We ran PBEsol on hexagonal Mo2N3W in P-6m2 and found that its lattice constant a is 2.845 Å, its lattice constant c is 8.527 Å, its density is 11.61 g/cm³, its mean distance to the nearest neighbour is 2.155 Å and its shortest distance between two atoms is 2.147 Å.
When a neutral Zn vacancy (site 1 of 4) in MgZn4Te5 in Cm (30-atom cell, from the pure elements) is calculated with r2SCAN+D3(BJ) (remark: doubtful), the formation energy is 2.69 eV.
When a two-dimensional crystal of trigonal SSeW in P-3m1 (1 layer) is calculated with r2SCAN+D3(BJ), the cleavage energy is 0.46 J/m2.
We ran r2SCAN on orthorhombic Cu5FeNiPt in Amm2 and found that its mean distance from Cu to its 12 nearest neighbours is 2.576 Å.
We ran PBE on a (10-10) surface slab of tantalum hemicarbide (about 8 Å thick, with Nb for the outermost Ta) and found that its work function is 3.28 eV.
When the bcc tantalum (110) surface (4.6 Å film) is calculated with PBEsol, the work function is 4.70 eV. When the (110) surface of Ta (Im-3m) is measured, the work function is 4.8 eV (bcc, single crystal, (110) face, thermionic emission).
When the orthorhombic GeNiPt (100) surface in Pmmn (5.6 Å film) is calculated with PET-OMat-S (machine-learned potential), the surface energy is 1.14 J/m2.
When monoclinic GeN8Si4Zr in Pm is calculated with PBEsol, the mean distance from Ge to its 4 nearest neighbours is 1.873 Å and the mean distance from Zr to its 4 nearest neighbours is 2.003 Å.
We ran r2SCAN on K4Na2MnCl8 in I4/mmm and found that its volume is 29.5 Å³/atom.
We ran LAK on monoclinic NbO10Ta2V in Pm (remark: doubtful: it includes the strain energy of another functional's geometry) and found that its formation energy is -2.84 eV/atom.
When a N_i× center in triclinic C2Hf3N2Zr3 in P1 (30-atom cell) is calculated with LDA, the density of states within about 0.4 eV of the Fermi level is 0.392 states/eV per atom.
We ran PBE+D3 on cubic ordered GaAs0.75P0.25 in P-43m and found that its volume is 22.9 Å³/atom.
We ran LDA on the hexagonal CCaFKO3 (11-20) surface in P-6m2 (12.9 Å film) and found that its ionization energy is 6.06 eV.
When the chalcopyrite BCuS2 (110) surface (3.5 Å film) is calculated with PBEsol, the mean distance to the nearest neighbour is 1.917 Å, the distance between the film's outermost nuclei is 2.811 Å and the shortest distance between two atoms is 1.813 Å.
When monoclinic Al2GeSiY2 in C2/m is calculated with PET-OMAD-S (machine-learned potential), the bulk modulus is 85 GPa.
When cubic perovskite rubidium zinc fluoride in Pm-3m is calculated with PBE, the theoretical band gap is 3.63 eV.